DFT results

1. TlSrTeI (space group R3m, #160): r2SCAN+rVV10 first-neighbor distance r(Sr–Te) 3.26 Å, first-neighbor distance r(Tl–Te) 3.30 Å, first-neighbor distance r(Sr–I) 3.35 Å
2. LaWO4Br (space group C2/m): r²SCAN first-neighbor distance r(W–O) 1.76 Å, first-neighbor distance r(La–O) 2.44 Å, first-neighbor distance r(La–Br) 3.03 Å
3. Fe3Cr12S20 (space group P-1): r²SCAN first-neighbor distance r(Cr–S) 2.34 Å, first-neighbor distance r(Fe–S) 2.43 Å
4. Zn-Ga-Al compound Zn2Ga3Al (space group Cmmm, #65): r²SCAN d_NN(Zn–Zn) 2.54 Å, d_NN(Ga–Ga) 2.57 Å, first-neighbor distance r(Zn–Al) 2.59 Å
5. NiTiAsO6 (space group P-31c, #163): r2SCAN+U first-neighbor distance r(As–O) 1.83 Å, first-neighbor distance r(Ti–O) 1.96 Å, first-neighbor distance r(Ni–O) 2.08 Å
6. K2TlAsF6 (space group P1, #1): r²SCAN first-neighbor distance r(As–F) 1.78 Å, first-neighbor distance r(Tl–F) 2.28 Å, first-neighbor distance r(K–F) 2.54 Å
7. BiSe2 (space group P1): r2SCAN+rVV10 d_NN(Se–Se) 2.41 Å, first-neighbor distance r(Bi–Se) 2.68 Å
8. CoMnWO6 (cobalt manganese tungsten oxide) (space group P-31c, #163): r2SCAN+U first-neighbor distance r(Mn–O) 1.90 Å, first-neighbor distance r(W–O) 1.92 Å, first-neighbor distance r(Co–O) 2.12 Å